Calculated properties

With r²SCAN on r²SCAN+rVV10 geometries, we obtain for the adsorbed product of the step O-Hf(NMe2)3* + H2O → O-Hf(NMe2)2(OH)* + HNMe2 (earlier: Hf(NMe2)4 binds at O-H and loses NMe2 as HNMe2) on a-InGaZnO4 with OH coverage of 6.9 nm⁻² (surface concentration Γ = 0.86 nm⁻²) (remark: one small patch, and a learned potential made the glass; the surface is metastable, as it has a lower form; the product may have lower forms) an adsorbate-induced vacuum level shift relative to the adsorbate-free surface of -0.44 eV. Calculations on the adsorbed product of the step Ti(OiPr)4 → Ti(OiPr)3* + OiPr* on pristine (101) facet of anatase TiO2 (surface concentration Γ = 0.86 nm⁻²) with r²SCAN on r²SCAN+rVV10 geometries (remark: the product may have lower forms) yield an adsorbate-induced vacuum level shift relative to the adsorbate-free surface of -1.59 eV. With r²SCAN on r²SCAN+rVV10 geometries, we obtain for intact adsorbed iPrOH on clean (0001) surface of hexagonal La2O3 (surface concentration Γ = 0.83 nm⁻²) an adsorbate-induced vacuum level shift relative to the adsorbate-free surface of -0.04 eV. Calculations on the adsorbed product of the step O-H* + O-SbCl2* → (O)2SbCl* + HCl (earlier: SbCl3 binds at O-H and loses Cl as HCl) on a-SiO2 with OH coverage of 4.1 nm⁻² (surface concentration Γ = 0.69 nm⁻²) with r²SCAN on r²SCAN+rVV10 geometries (remark: one small patch, and a learned potential made the glass; the surface is metastable, as it has a lower form; the product may have lower forms) yield an adsorbate-induced vacuum level shift relative to the adsorbate-free surface of 0.05 eV. Calculations on intact adsorbed Al2Me6 on hydroxylated α-Al2O3(0001), with 15.3 bridging OH per nm² (coverage 0.73 per nm²) with r²SCAN on r²SCAN+rVV10 geometries (remark: partly dissociated, with a bond stretched by over 18%) yield an adsorbate-induced vacuum level shift relative to the adsorbate-free surface of 1.09 eV. With r²SCAN on r²SCAN+rVV10 geometries, we obtain for intact adsorbed SiH2(NEt2)2 on monoclinic ZrO2(-111) hydroxylated to 4.5 bridged OH groups/nm² (surface concentration Γ = 0.75 nm⁻²) (remark: a bond of the surface opens) an adsorbate-induced vacuum level shift relative to the adsorbate-free surface of -0.26 eV. With r²SCAN on r²SCAN+rVV10 geometries, we obtain for the adsorbed product of the step InMe3 → InMe2* + Me* on clean wz-ZnO(10-10) surface (surface concentration Γ = 0.75 nm⁻²) (remark: the product may have lower forms) an adsorbate-induced vacuum level shift relative to the adsorbate-free surface of -0.29 eV. Calculations on adsorbed atomic O on β-Si3N4 (10-10) facet functionalized with NH2 at 4.5/nm² and NH at 4.5/nm² (surface concentration Γ = 0.76 nm⁻²) with r²SCAN on r²SCAN+rVV10 geometries (remark: at best metastable, as a reacted form is lower; a bond of the surface opens) yield an adsorbate-induced vacuum level shift relative to the adsorbate-free surface of -0.07 eV.